Calculated properties

| crystal | case | theory | principal component of A(¹⁷O) with the smallest absolute value [MHz] | ¹⁷O HFC principal value Aii (second largest in magnitude) [MHz] | largest-magnitude principal value of the ¹⁷O hyperfine tensor [MHz] | core spin-polarisation contribution to A_iso(¹⁷O) [MHz] |
|---|---|---|---|---|---|---|
| corundum (alumina) | nearest-neighbor C(O)–Mg(Al) pair, charge 0, spin 1/2, about C1 symmetry, nucleus: O with 3 Al at 1.82 to 2.06 Å and 1 Mg at 2.05 Å, 2.54 Å from the atom with the most spin | DFT-HSE06 | -19.0 | -19.0 | -46.8 | 7.15 |